{"compound": "amorphous InGaZnO4 of low density (5.24 g/cm³)", "system": "Ga atom (bonded to 4 O; 3.71 Å from the defect) at interstitial H (charge -1; as H on metal; nearest metals In at 1.7 Å, Ga at 2.7 Å, Zn at 3.0 Å, Zn at 3.3 Å and Ga at 3.5 Å)", "method": "DFT-r2SCAN", "remark": "not checked against measurements; a learned potential made the glass; usually not the lowest form at this charge; without the cell's charged background, about 0.2 eV higher per unit of positive charge; with the core hole its sign may differ", "ΔEB(Ga 1s, initial state) with respect to the pristine-film Ga average [eV]": 0.28, "ΔEB(Ga 1s, initial state) with respect to the same site in the defect-free cell [eV]": 0.05}